Simulation summary

compound	symmetry	functional	average self-force constant of Ca [N/m]	average self-force constant of Pd [N/m]	average self-force constant of F [N/m]
CaF6Pd	P-31c, no. 163	r2SCAN	130	804	148